orthorhombic strontium carbide Sr2C3 (space group Fdd2)
functional: r²SCAN + spin-orbit coupling
remark: The undoped crystal's own electrons and holes change the coefficient by 10 μV/K or more up to 10¹⁸ per cm³ at 900 K, and the second set's often at heavier doping and lower temperature too. Those values hang on the gap, and on giving electrons and holes the same relaxation time. r2SCAN usually makes a gap too narrow. HSE06 gives these bands a gap of 1.70 eV
thermopower S (undoped, T = 900 K): -92 μV K⁻¹

orthorhombic silver tantalum sulfide AgTaS3 (space group Cmcm)
functional: r²SCAN + spin-orbit coupling
remark: The undoped crystal's own electrons and holes change the coefficient by 10 μV/K or more up to 10¹⁹ per cm³ at 300 K, up to 10²⁰ at 600 K and up to 10²⁰ at 900 K, and the second set's often at heavier doping and lower temperature too. Those values hang on the gap, and on giving electrons and holes the same relaxation time. r2SCAN usually makes a gap too narrow. HSE06 gives these bands a gap of 0.41 eV
Seebeck tensor component S_cc at 300 K without doping: 85 μV K⁻¹
Seebeck tensor component S_cc at 600 K without doping: 80 μV K⁻¹
Seebeck tensor component S_cc at 900 K without doping: 80 μV K⁻¹

orthorhombic magnesium tin oxide MgSn2O3 (space group Pnma)
functional: r²SCAN + spin-orbit coupling
thermopower S (undoped, T = 600 K): -282 μV K⁻¹
thermopower S (undoped, T = 900 K): -176 μV K⁻¹

hexagonal potassium tin antimonide KSnSb (space group P6_3mc)
functional: HSE06 + spin-orbit coupling
intrinsic Seebeck coefficient along the a axis at 300 K: -766 μV K⁻¹
intrinsic Seebeck coefficient along the a axis at 600 K: -507 μV K⁻¹
intrinsic Seebeck coefficient along the a axis at 900 K: -399 μV K⁻¹
Seebeck tensor component S_cc at 300 K without doping: 669 μV K⁻¹
Seebeck tensor component S_cc at 600 K without doping: 334 μV K⁻¹
Seebeck tensor component S_cc at 900 K without doping: 226 μV K⁻¹

orthorhombic SnZn2SiN4 (space group Pmn2_1)
functional: r²SCAN + spin-orbit coupling
thermopower S (undoped, T = 900 K): -617 μV K⁻¹

rhombohedral VAg3SeS3 (space group R3m)
functional: r²SCAN + spin-orbit coupling
remark: The undoped crystal's own electrons and holes change the coefficient by 10 μV/K or more up to 10¹⁸ per cm³ at 600 K and up to 10¹⁹ at 900 K, and the second set's often at heavier doping and lower temperature too. Those values hang on the gap, and on giving electrons and holes the same relaxation time. r2SCAN usually makes a gap too narrow. HSE06 gives these bands a gap of 1.67 eV
intrinsic Seebeck coefficient along the a axis at 600 K: 603 μV K⁻¹
intrinsic Seebeck coefficient along the a axis at 900 K: 442 μV K⁻¹
Seebeck tensor component S_cc at 600 K without doping: 595 μV K⁻¹
Seebeck tensor component S_cc at 900 K without doping: 433 μV K⁻¹

rhombohedral AlCdSbS (space group R3m)
functional: r²SCAN + spin-orbit coupling
remark: The undoped crystal's own electrons and holes change the coefficient by 10 μV/K or more up to 10¹⁸ per cm³ at 600 K and up to 10¹⁹ at 900 K, and the second set's often at heavier doping and lower temperature too. Those values hang on the gap, and on giving electrons and holes the same relaxation time. r2SCAN usually makes a gap too narrow. HSE06 gives these bands a gap of 0.83 eV
thermopower S (undoped, T = 300 K): -162 μV K⁻¹
thermopower S (undoped, T = 600 K): -118 μV K⁻¹
thermopower S (undoped, T = 900 K): -102 μV K⁻¹

cubic gallium aluminum phosphide Ga3AlP4 (space group P-43m)
functional: r²SCAN + spin-orbit coupling
thermopower S (undoped, T = 900 K): -75 μV K⁻¹

monoclinic bismuth copper oxide BiCuO2 (space group P2_1/m)
functional: r²SCAN + spin-orbit coupling
remark: The undoped crystal's own electrons and holes change the coefficient by 10 μV/K or more up to 10¹⁹ per cm³ at 900 K, and the second set's often at heavier doping and lower temperature too. Those values, of which some even have their sign reversed, hang on the gap, and on giving electrons and holes the same relaxation time. r2SCAN usually makes a gap too narrow. HSE06 gives these bands a gap of 1.75 eV
Seebeck coefficient along the maximum-conductivity direction at zero doping and T = 600 K: -703 μV K⁻¹
Seebeck coefficient along the maximum-conductivity direction at zero doping and T = 900 K: -501 μV K⁻¹
undoped Seebeck coefficient along the second-best conducting direction at 600 K: -257 μV K⁻¹
undoped Seebeck coefficient along the second-best conducting direction at 900 K: -205 μV K⁻¹
Seebeck coefficient S of the undoped material at 600 K along the principal axis of lowest conductivity: -523 μV K⁻¹
Seebeck coefficient S of the undoped material at 900 K along the principal axis of lowest conductivity: -385 μV K⁻¹

tetragonal silver orthosilicate (Ag4SiO4) (space group P4_2/n)
functional: HSE06 + spin-orbit coupling
thermopower S (undoped, T = 900 K): -355 μV K⁻¹

orthorhombic InAgTeSe (space group I2_12_12_1)
functional: r²SCAN + spin-orbit coupling
remark: The undoped crystal's own electrons and holes change the coefficient by 10 μV/K or more up to 10¹⁸ per cm³ at 600 K and up to 10¹⁹ at 900 K, and the second set's often at heavier doping and lower temperature too. Those values, of which some even have their sign reversed, hang on the gap, and on giving electrons and holes the same relaxation time. r2SCAN usually makes a gap too narrow. HSE06 gives these bands a gap of 0.81 eV
intrinsic Seebeck coefficient along the a axis at 300 K: -515 μV K⁻¹
intrinsic Seebeck coefficient along the a axis at 600 K: -256 μV K⁻¹
intrinsic Seebeck coefficient along the a axis at 900 K: -175 μV K⁻¹
intrinsic S_bb(300 K): -510 μV K⁻¹
intrinsic S_bb(600 K): -250 μV K⁻¹
intrinsic S_bb(900 K): -169 μV K⁻¹

hexagonal yttrium gold germanide YAuGe (space group P6_3mc)
functional: HSE06 + spin-orbit coupling
thermopower S (undoped, T = 300 K): -30 μV K⁻¹
thermopower S (undoped, T = 600 K): -25 μV K⁻¹
thermopower S (undoped, T = 900 K): -14 μV K⁻¹